DFT results

[r2SCAN+rVV10] VOF3 (P2_1/c, monoclinic): isochoric specific heat at 298 K = 0.756 J/(g K)
[DFT-r2SCAN] Ba2Lu2O5 (P4/mmm, tetragonal): formation energy = -3.34 eV/atom